Compound; Symmetry; System; Theory; CBM effective mass [m₀]
monoclinic ordered Ga₀.₂₅Al₀.₇₅As₀.₂₅Sb₀.₇₅; Cm, #8; +1% biaxial strain in the (100) plane; GLLB-SC; 0.09